Computed values

| crystal | space group | functional | remark | energy of mixing from Cs3TcO4 and Rb3TcO4 in the I-42m structure [meV/atom] |
|---|---|---|---|---|
| CsRb2TcO4 | I-42m, No. 121 | DFT (r2SCAN) | doubtful: the cell and its end members may not have kept one structure | -10.20 |